Simulation summary

Calculations on WBeN2 (Pnnm, orthorhombic) with r2SCANh yield a calculated min. direct gap of 2.42 eV, a calculated band-gap energy (incl. SOC) of 1.86 eV, a mass per unit volume of 10.37 g/cm3 and an energy relative to competing phases of 12 meV/atom.